Simulation summary

Compound; Functional; Remark; Result
Bi(0001) on ScB2(10−11) (aluminium diboride structure); r2SCAN+rVV10; -; "interface separation energy 1.00 J/m^2; contact angle (CA) 0 deg; equilibrium interface separation deq 2.41 Å"
Cu3Au(111)/Ru-terminated RuSi(111) (caesium chloride structure) stack; r2SCAN+rVV10; -; "interface separation energy 2.88 J/m^2; work of adhesion (lesser of the work of separation and twice the metal surface energy) 2.88 J/m^2; contact angle (CA) 40 deg; equilibrium interface separation deq 1.70 Å"
Pnma NiGe(001) on C2/m Sc2Si2O7(010); r2SCAN+rVV10; this method failed a lab check: work of separation; work of separation per unit area 1.03 J/m^2
TiN(001)/BaWO4(101) (scheelite structure) stack; r2SCAN+rVV10; this method failed a lab check: a work of adhesion's change between two substrates; "interface separation energy 0.52 J/m^2; work of adhesion (lesser of the work of separation and twice the metal surface energy) 0.52 J/m^2; contact angle (CA) 135 deg"
Fm-3m Pd(110) on Pnnm InS(100); r2SCAN+rVV10; this method failed a lab check: work of separation; work of separation per unit area 2.42 J/m^2
Pnma Ni3B(010) on F-43m BeTe(110); r2SCAN+rVV10; this method failed a lab check: work of separation; work of separation per unit area 2.28 J/m^2
Ima2 Sr2In2O5(100) deposited on R-3m KYS2(10-14); r2SCAN+rVV10; -; "work of separation per unit area 1.34 J/m^2; shortest interfacial contact distance 2.14 Å; interface dipole potential step ΔV 0.03 eV"
P-3m1 TiS2(0001) deposited on R-3 CaPdF6(01-12); r2SCAN+rVV10; -; "work of separation per unit area 0.25 J/m^2; shortest interfacial contact distance 2.92 Å; interface dipole potential step ΔV -0.27 eV"
Fm-3m NbN(100) deposited on P3121 Te(10-10); r2SCAN+rVV10; this method failed a lab check: work of separation; work of separation per unit area 1.52 J/m^2
Ag(001)/TaN-terminated TaN(11−21) (ε-TaN structure) stack; r2SCAN+rVV10; -; "interface separation energy 2.02 J/m^2; work of adhesion (lesser of the work of separation and twice the metal surface energy) 2.02 J/m^2; contact angle (CA) 56 deg; equilibrium interface separation deq 2.17 Å"
P41212 TeO2(100) on C2/c Al2Ge2O7(100); r2SCAN+rVV10; -; "work of separation per unit area 0.90 J/m^2; shortest interfacial contact distance 1.77 Å; interface dipole potential step ΔV -2.06 eV"
C2/m Ni3Sn4(100) deposited on P6/mmm LaZn5(10-10); r2SCAN+rVV10; -; "work of separation per unit area 2.94 J/m^2; shortest interfacial contact distance 2.46 Å; ΔΦ (Ni3Sn4 relative to LaZn5) 1.17 eV"
P2/c InTaO4(110) on F-43m LuNiSb(110); r2SCAN+rVV10; -; "work of separation per unit area 2.03 J/m^2; shortest interfacial contact distance 2.07 Å; interface dipole potential step ΔV -0.02 eV"
Pmc21 AlGaN2(010) [wurtzite (10-10)] on P63mc BeO(10-10); r2SCAN+rVV10; -; "work of separation per unit area 1.00 J/m^2; shortest interfacial contact distance 1.77 Å; interface dipole potential step ΔV 0.08 eV"
I4/mmm TiAl3(001) on C2/m Ga2O3(100); r2SCAN+rVV10; this method failed a lab check: work of separation; work of separation per unit area 1.20 J/m^2
P-6m2 LiPd(10-10) deposited on P6/mmm YSi2(10-11); r2SCAN+rVV10; -; "work of separation per unit area 3.01 J/m^2; shortest interfacial contact distance 2.34 Å; ΔΦ (LiPd relative to YSi2) 0.47 eV"